{"compound": "Pt at a Σ = 19 (116)[1-10] symmetric tilt GB in body-centred cubic Mo", "system": "most stable site, one solute atom per 0.61 nm²", "method": "r2SCAN", "distance between the platinum solute and its closest molybdenum neighbor [Å]": 2.47, "Bader charge of solute Pt [e]": -1.30, "Voronoi volume of the Pt solute [Å3]": 16.3}
{"compound": "rutile titania", "space_group": "P4_2/mnm, #136", "system": "point defect Fe_Ti, net spin 4 μB at charge +2 and 3 μB at charge +1", "method": "DD-r²SCAN", "remark": "one charge is never the lowest (negative U); the spin is unsure; depends on the cell's size", "mass-weighted displacement ΔQ between charge states +2 and +1 [amu^½ Å]": 2.36, "maximum atomic displacement between charge states +2 and +1 [Å]": 0.20}
{"compound": "tetragonal (P42/nmc) ZrO2 co-doped with 6.25 at.% Ge and 6.25 at.% Sn (cation basis)", "system": "stress-free, one quasi-random Zr28Ge2Sn2O64 cell", "method": "r²SCAN+rVV10", "volume per cation [Å3]": 33.62}
{"compound": "T-phase (P42/nmc) Hf0.5Zr0.5O2 (101) film with 6 layers of metal ions and vacuum on both sides", "system": "indexed on a 3.6 × 3.6 × 5.2 Å cell, Hf and Zr in alternate planes, bare, doped with 1 Ta for Hf and 1 N for O per 45 Å² cell, dopants in the second cation layer", "method": "one-shot HSE06 on r²SCAN+rVV10 orbitals and geometries", "remark": "not checked against measurements; the doped film is only metastable; the k-mesh can miss a band edge", "ionisation potential of the dopant-side surface [eV]": 6.78, "ionization energy I of the face farther from the dopants [eV]": 7.90, "electron affinity (E_vac − EC), near-dopant face [eV]": 2.05, "far-side electron affinity [eV]": 3.18, "calculated band gap Eg (counting any surface states) [eV]": 4.73}
{"compound": "amorphous InGaZnO_x (In/Ga/Zn molar ratio 2/1/1)", "system": "O atom (neighbours Ga at 1.89 Å (which has 4 O), Zn at 2.02 Å (4 O), In at 2.27 Å (6 O), In at 2.35 Å (6 O)), defect-free, quenched sample 6, 1 eV broadening, energy scale calibrated to ZnO's measured peak", "method": "r²SCAN with half a core hole", "remark": "not checked against measurements; a learned potential made the glass", "maximum cross-section σ_max of the 1st of 2 O K-edge absorption peaks [Mb]": 0.93, "cross section at the 2nd of 2 maxima in the O K-edge NEXAFS [Mb]": 1.17}
{"compound": "zinc-blende SiGe", "space_group": "F-43m, #216", "system": "vanadium dopant on a Si site, an ordered alloy, charge -1, spin 1, about Td symmetry, nucleus: V with 4 Ge at 2.47 Å, part of the defect and with the most spin", "method": "r²SCAN on HSE06 geometries", "remark": "not checked against measurements", "⁵¹V nuclear quadrupole coupling constant (NQCC) [MHz]": 0.00}
{"compound": "amorphous Ga-Zn oxide (Ga:Zn = 2:1)", "system": "O atom (neighbours Ga at 1.85 Å (which has 5 O), Zn at 1.93 Å (4 O), Zn at 2.02 Å (4 O)), defect-free, quenched sample 5, 1 eV broadening, energy scale calibrated to ZnO's measured peak", "method": "r²SCAN with a full core hole", "remark": "such values missed their lab check; a learned potential made the glass", "oxygen K-edge XAS onset (0.25 Mb cross-section threshold) [eV]": 532.09, "center of gravity of the O K-edge absorption from 528 to 548 eV [eV]": 538.53, "X-ray absorption peak energy Ep (O K edge, 1st of 3 peaks) [eV]": 534.2, "energy of the 2nd of 3 maxima in the oxygen K-edge X-ray absorption spectrum [eV]": 539.9, "energy of the 3rd of 3 peaks in the O K-edge XAS spectrum [eV]": 543.4}
{"compound": "Ca(C4H4O6)(H2O)5(aq) + H2O = Ca(C4H4O6)(OH)(H2O)5⁻ + H⁺", "system": "ligand, in any protonation state: L-tartrate", "method": "r²SCAN-D4/SMD//B3LYP-D4 with 12 explicit outer waters", "remark": "the same calculation in ωB97M-V/SMD missed its lab check; the method's mean absolute error on like measurements is 2.6 log units", "pKa (25 °C)": 10.6}
{"compound": "free-standing (100) slab of nonpolar orthorhombic (Pbcn) ZrO2 with 6 cation layers", "system": "indexed on a 5.0 × 5.6 × 5.2 Å cell, bare", "method": "r²SCAN+rVV10", "remark": "not checked against measurements; the Pbcn crystal isn't quite a minimum; it may have no barrier to the lower form; only metastable", "in-plane polar displacement of cations relative to anions at the film centre (magnitude) [Å]": 0.045, "mid-film cation–anion polar displacement (out-of-plane magnitude) [Å]": 0.016}
{"compound": "Sn-doped tetragonal Hf0.5Zr0.5O2 (P42/nmc) with 6.25% of the cation sites substituted", "system": "clamped to the polar phase's (111) plane at -2% biaxial strain, in its own lowest orientation, one quasi-random Hf15Zr15Sn2O64 cell", "method": "LDA", "remark": "the same calculation in r2SCAN+rVV10 missed its lab check; the tetragonal cell is distorted, and is tetragonal only on average", "energy difference from the polar Pca2_1 film, E − E_film(Pca2_1) [meV per formula unit]": 17.7}
{"compound": "4H-SiC/SiO2 heterostructure formed on the polar faces", "system": "C atom (bonded to 3 C at 1.55 to 1.57 Å; 0.5 Å from the defect's centre; 6.6 Å into the 4H-SiC from the interface at the C face (000-1) of 4H-SiC) at a Si vacancy (charge +1; spin moment 1 μB; 6.4 Å into the 4H-SiC from the interface at the C face (000-1) of 4H-SiC) in a stack", "method": "r²SCAN ΔSCF on HSE06 geometries", "remark": "atoms' shifts narrowly missed their lab check; one small model of the interface; the mean of any spin-split line; atoms move off their sites", "shift in the carbon 1s core-electron binding energy from its mean inside the pristine 4H-SiC [eV]": 2.56}
{"compound": "loss of one O atom from adsorbed WOI3 to the W(110) surface, leaving WI3* and O*", "method": "rev-vdW-DF2", "remark": "this method missed its lab check; further bonds break past the saddle", "barrier height from the adsorbed reactant to the transition state [eV]": 0.18}
{"compound": "adsorbed SiH2I2 on the Si-terminated (111) surface of C54-phase TiSi2 at a CH3CH(CH3)O precoverage of 4.4 nm⁻²", "system": "1.36 nm² cell", "method": "optB88-vdW//rev-vdW-DF2", "remark": "the same calculation in rev-vdW-DF2 missed its lab check on clean surfaces; the surface itself rearranges; the layer rearranges into a lower form than its reference; an adsorbed state may be short-lived; the search may have missed a lower arrangement of the layer", "adsorption energy (negative values indicate binding) [eV]": -0.49}
{"compound": "2×1-reconstructed (100) face of silicon with each row consisting of identically oriented NH2–Si–Si–H dimers", "system": "band of the symmetric Si-N stretch of NH bonded to two Si (mixed with the rock of CH3 bonded to Si; Si-C stretch of CH3 bonded to Si; one mode per cell) at the reacting site after the step N-H* + SiMe3(NMe2) → N-SiMe3* + HNMe2, 1.2 nm² cell", "method": "rev-vdW-DF2", "remark": "not checked against measurements; the product may have lower forms", "IR intensity per cell with the field normal to the surface [km/mol]": 0.0}
{"compound": "aqueous cleavage of the Si-H bond of Si(OH)-H on an edge of a ten-atom cage cut from silicon and capped with H, as on a (100) face (a cluster model of silicon) by acid hydrolysis with H3O⁺", "system": "3 further explicit waters, etchant at 1 mol/L, direct path with no adduct", "method": "ωB97M-V/C-PCM//B3LYP-D4", "remark": "this method missed its lab check; probably too high, as the hydronium must stay beside the bond", "complexation free energy at 25 °C (reactant complex minus separated reactants) [kJ mol⁻¹]": 33.5, "Gibbs energy of the activated complex minus that of the isolated reactants at 25 °C (Si–O formation and Si–H rupture with transfer of hydrogen) [kJ mol⁻¹]": 131.5, "Gibbs free energy of the product complex relative to the separated reactants at 25 °C [kJ mol⁻¹]": -37.0}
{"compound": "4H-carborundum", "space_group": "P6_3mc, #186", "system": "P_Si–Mg_Si, 4H polytype, charge -1, on the Si site with 4 C at 1.88 to 1.89 Å, atom: C with 1 P at 1.73 Å, 2 Si at 1.85 to 1.86 Å and 1 Mg at 2.11 Å, 1.7 Å from the defect", "method": "HSE06 ΔSCF on r²SCAN geometries", "remark": "such values missed their lab check", "C 1s XPS chemical shift vs. the equivalent site in the defect-free crystal [eV]": -0.78, "C 1s core-level binding energy shift relative to the average over C sites in the perfect crystal [eV]": -0.81}
{"compound": "cubic diamond (carbon)", "system": "substitutional vanadium, charge -1, spin 1, about Td symmetry, nucleus: C with 4 C at 1.54 to 1.56 Å, 2.95 Å from the atom with the most spin, mean of 12 alike", "method": "PBEsol on HSE06 geometries", "isotropic ¹³C hyperfine coupling constant [MHz]": 0.80, "dipolar ¹³C hyperfine coupling constant T (A∥ = a_iso + 2T) [MHz]": 0.68, "spin density integrated over the atom's Voronoi cell [electrons]": 0.004}
{"compound": "atomic H adsorbed on Al-terminated γ-TiAl(110) precovered with 4.4 Al(CH3) per nm²", "system": "1.37 nm² cell", "method": "rev-vdW-DF2", "remark": "this method missed its lab check on clean surfaces", "formation energy w.r.t. H2 gas [eV]": 0.00, "change in adsorbate binding energy from the clean surface (positive = weakened, negative = strengthened) [eV]": 0.57}
{"compound": "AlF3", "system": "recoiling Al atom, α-AlF3 structure, bonded to 6 F, 176-atom cell at 0 K, kicked along [1 -0.14 -0.86 -0.18], 22° from pointing at a bonded neighbour, on a line that passes 0.5 Å from the F atom 4.1 Å ahead, one trajectory after a recoil of 56.3 eV", "method": "r2SCAN", "remark": "not checked against measurements", "total formation energy of the relaxed residual defects [eV]": 5.52}
{"compound": "amorphous InGaZnO_x (In/Ga/Zn molar ratio 3/2/1)", "system": "In atom (bonded to 5 O and 1 H; to 6 O without the defect; 2.23 Å from the defect) at interstitial H (charge -1; as H on metal; nearest metals In at 1.8 Å, In at 2.2 Å, Ga at 3.0 Å, Zn at 3.6 Å and In at 3.7 Å)", "method": "r2SCAN", "remark": "not checked against measurements; a learned potential made the glass; usually not the lowest form at this charge; includes a lasting rearrangement of the glass; without the cell's charged background, about 0.2 eV higher per unit of positive charge; with the core hole its sign may differ", "initial-state In 1s binding energy relative to the average for indium in the defect-free film [eV]": 0.07, "change in the atom's initial-state In 1s binding energy on introducing the defect [eV]": 0.23}
{"compound": "amorphous InGaZnO_x (In/Ga/Zn molar ratio 1/4/1)", "system": "O atom (bonded to 3 Ga; 2.55 Å from the defect) at an O vacancy holding two H (charge 0; as two H on metals; the missing O was bonded to 3 Ga and 1 Zn; nearest metals Ga at 1.7 Å, Ga at 2.0 Å, Ga at 2.4 Å, Zn at 2.7 Å and Ga at 3.5 Å)", "method": "r2SCAN", "remark": "not checked against measurements; a learned potential made the glass; with the core hole its sign may differ", "initial-state O 1s binding energy relative to the average for oxygen in the defect-free film [eV]": -0.56, "change in the atom's initial-state O 1s binding energy on introducing the defect [eV]": -0.26}
{"compound": "β-Si3N4(0001) functionalized with NH2 at 6.0/nm² and NH at 6.0/nm²", "system": "band of the antisymmetric Si-N stretch of NH bonded to two Si (mixed with the bend of NH bonded to two Si; 9 modes per cell), 1.5 nm² cell", "method": "r²SCAN+rVV10", "remark": "not checked against measurements", "IR intensity per cell with the field normal to the surface [km/mol]": 35}
{"compound": "the aqueous cleavage of the Ti-N bond of Ti(OOH)(OH)2-NHTi(OH)3 (a cluster model of titanium nitride in peroxide) by H3PO4", "system": "3 further explicit waters, etchant at 1 mol/L, a path on which the metal first binds the new group", "method": "ωB97M-V/C-PCM//B3LYP-D4", "remark": "this method missed its lab check; the change with temperature is unreliable; the metal has fewer neighbors than in many solids, so may react far more easily than its film; the metal may hold too few waters; ωB97M-V's barriers on metals are below measured ones; forms with a further bridge, which can be much lower, were left out", "log₁₀(k_TST/s⁻¹) per bond (80 °C, [etchant] = 1 M)": 7.1, "log₁₀(k_TST/s⁻¹) per bond (160 °C, [etchant] = 1 M)": 8.3}
{"compound": "protolytic elimination of CH4 from Sn(CH3)4 + N2H4 to form Sn(NH2NH)(CH3)3 in the gas phase", "method": "transition-state theory with Eckart tunneling on PBE0-D3(BJ)//ωB97X-D3(BJ)", "remark": "the same calculation in ωB97M-V missed its lab check on rates", "log₁₀ of the rate coefficient in cm³ molecule⁻¹ s⁻¹ at 100 °C in the high-pressure limit": -35.4, "log₁₀ of the rate coefficient in cm³ molecule⁻¹ s⁻¹ at 200 °C in the high-pressure limit": -30.8, "log₁₀ of the rate coefficient in cm³ molecule⁻¹ s⁻¹ at 300 °C in the high-pressure limit": -27.7, "log₁₀ of the rate coefficient in cm³ molecule⁻¹ s⁻¹ at 400 °C in the high-pressure limit": -25.5}
{"compound": "beta-gallia", "system": "Li_Ga–In_Ga, charge -2, on the Ga site with 6 O at 1.94 to 2.07 Å", "method": "r2SCAN", "remark": "such values missed their lab check, which had only other elements", "initial-state ΔBE(Ga 2p) vs. defect-free crystal (single atom at r = 2.6 Å from defect center) [eV]": -1.00, "initial-state ΔBE(Ga 2p) vs. defect-free crystal (single atom at r = 2.7 Å from defect center) [eV]": -0.99, "initial-state ΔBE(Ga 2p) vs. defect-free crystal (single atom at r = 3.9 Å from defect center) [eV]": -0.98, "initial-state ΔBE(Ga 2p) vs. defect-free crystal (single atom at r = 4.1 Å from defect center) [eV]": -0.61}
{"compound": "bare amorphous Al2O3", "system": "Cl atom (bonded to Al, and to Al of the surface; Cl-Al 2.28 Å, Cl-surface Al 2.29 Å) of intact adsorbed AlCl3, coverage 0.90 per nm²", "method": "HSE06 ΔSCF on r²SCAN+rVV10 geometries", "remark": "not checked against measurements; one small patch, and a learned potential made the glass; partly dissociated, with a bond stretched by over 18%; a bond of the surface opens", "Cl 2p3/2 core-level shift (CLS) from the line of Cl bound to Al in gas-phase AlCl3 [eV]": -0.45}
{"compound": "WSi2 (tungsten silicide)", "space_group": "I4/mmm, #139", "system": "P diffusing interstitially, on the way P takes a site of Si and pushes that atom out, at the highest saddle for diffusion in three dimensions, P next to 2 Si and 3 W", "method": "r2SCAN", "minimum P-Si distance [Å]": 2.04, "minimum P-W distance [Å]": 2.14, "P offset from the nearest ideal Si position [Å]": 1.48, "jump length λ of the phosphorus atom [Å]": 2.10}
{"compound": "amorphous indium zinc oxide with an atomic In:Zn ratio of 5:1", "system": "O atom (of a hydroxyl; neighbours Zn at 2.01 Å (which has 4 O), In at 2.08 Å (5 O), Zn at 2.30 Å (5 O); H at 1.000 Å; 1.0 Å from the defect) at interstitial H (charge -1; as a hydroxyl; nearest metals Zn at 2.5 Å, Zn at 2.6 Å, In at 2.7 Å, In at 2.7 Å and In at 2.8 Å)", "method": "LAK ΔSCF on r²SCAN geometries", "remark": "a learned potential made the glass; it may ionize in a larger cell; metals trap two of the electrons, and in HSE06 such forms are almost never as stable as charge +1; without the cell's charged background, about 0.2 eV higher per unit of positive charge", "O 1s core-level binding energy shift relative to the O average in the defect-free film [eV]": 0.49}
{"compound": "dissociation of adsorbed cyclo[CH(SiCl)CHCHCHCH] into cyclo[CH(Si)CHCHCHCH]* and Cl* on Si/Ti-terminated Ti5Si3(0001)", "method": "harmonic transition-state theory on RPBE//rev-vdW-DF2", "remark": "the program warned about an electronic state", "log10(kf/s⁻¹) at 200 °C": 12.4, "log10(kf/s⁻¹) at 300 °C": 12.4, "log10(kf/s⁻¹) at 400 °C": 12.4, "log10 of the reverse rate constant in s⁻¹ at 300 °C, per site at unit coverages": 2.4}
{"compound": "interstitial Ag atom in OSG (SiCOH) with two methyl groups per three Si atoms", "system": "charge 0, mean over cells' lowest sites", "method": "r²SCAN+rVV10 on r²SCAN geometries", "remark": "not checked against measurements; the glass is a bond-switching model", "solution energy referenced to bulk Ag [eV]": 2.67, "incorporation energy relative to an isolated Ag atom [eV]": -0.50}
{"compound": "amorphous Ga-Zn oxide (Ga:Zn = 1:1)", "system": "O atom (bonded to 2 Ga and 1 Zn; 3.04 Å from the defect) at an O vacancy holding one H (charge -1; as H on metal; the missing O was bonded to 2 Ga and 1 Zn; nearest metals Ga at 1.2 Å, Ga at 1.8 Å, Zn at 2.1 Å, Ga at 3.4 Å and Ga at 3.7 Å)", "method": "r2SCAN", "remark": "not checked against measurements; a learned potential made the glass; metals trap two of the electrons; without the cell's charged background, about 0.2 eV higher per unit of positive charge; with the core hole its sign may differ", "initial-state O 1s binding energy relative to the average for oxygen in the defect-free film [eV]": 0.48, "change in the atom's initial-state O 1s binding energy on introducing the defect [eV]": 0.23}
{"compound": "MgO (magnesia)", "system": "point defect Cr_Mg, charge +1, spin 3/2, about Oh symmetry, nucleus: Mg with 6 O at 2.08 to 2.12 Å, 2.99 Å from the atom with the most spin, mean of 12 alike", "method": "HSE06", "remark": "the isotropic part lacks core polarization", "²⁵Mg isotropic hyperfine coupling constant [MHz]": -0.34, "²⁵Mg axial hyperfine parameter b (A∥ = a + 2b) [MHz]": -0.18}